Boltzmann equation in PET-MAD, on a structure that the potential relaxed and DFT didn't run on LiCuIn2Te4 (space group I-4), temperature: 300 finished: mean lattice thermal conductivity at 300 K by the Boltzmann equation in a learned potential = 6.50 W/(m K), lattice thermal conductivity in its best direction at 300 K by the Boltzmann equation in a learned potential = 6.76 W/(m K), lattice thermal conductivity in its worst direction at 300 K by the Boltzmann equation in a learned potential = 6.37 W/(m K), ratio of the best direction's lattice thermal conductivity to the worst's at 300 K by the Boltzmann equation in a learned potential = 1.06, mean lattice thermal conductivity with one isotope of each element at 300 K by the Boltzmann equation in a learned potential = 6.60 W/(m K), mean width of the phonons, as a share of their frequency, at 300 K by the Boltzmann equation in a learned potential = 1.58 %